First-principles data

1. wurtzite beryllium selenide [No. 186], biaxially strained by +3% in the (112̄0) plane: LDA computed minimum direct band gap 3.346 eV; vs experiment: unstrained BeSe (zincblende, F-43m): smallest direct gap = 5.5 eV (direct gap at zone centre)